formula; space group; functional; reflectance at 450 nm [%]; reflectance at 550 nm [%]; reflectance at 633 nm [%]; reflectance at 650 nm [%]
MoNb2Ti3; No. 11; r2SCAN; 52; 52; 59; 60
Mg3Sn2; No. 167; r2SCAN; 71; 58; 53; 53